First-principles data

tetragonal SrLa₄Ag₅ [P4/mmm], (110)-oriented surface, 5.3 Å slab / HISS (remark: doubtful: the cells may differ in a second way, such as a distortion that only some of them made, so their differences needn't come from the stated change) / work function Φ: 2.8 eV
monoclinic Au₄Ag₃Sn₂ [C2/m], (100)-oriented surface, 4.4 Å slab / DFT-HSE06 / work function Φ: 4.0 eV
orthorhombic Ba₂Si (dibarium silicide) [Pnma], (001)-oriented surface, 5.0 Å slab / DFT-PBEsol / work function Φ: 1.9 eV
monoclinic Sc₃Sb₂Te [C2/m], (100)-oriented surface, 14.5 Å slab / DFT-HSE06 / work function Φ: 3.4 eV
monoclinic Hf₂TaS₄Se₂ [C2/m], 2D slab, 4 monolayers / r2SCAN+SOC / work function Φ: 5.2 eV
orthorhombic In₅P₂Sb₃ [Immm], (010)-oriented surface, 8.7 Å slab / DFT (LDA) / work function Φ: 4.8 eV
Zr3Pt3ZnAl2, (010) film, about 12 Å thick ({10-10} on the underlying hexagonal axes), with Cu for the outermost Pt / DFT-HSE06 / work function Φ: 3.7 eV
YbZnPb, (101̄0)-oriented film, film thickness ~8 Å / DFT-PBEsol / work function Φ: 4.3 eV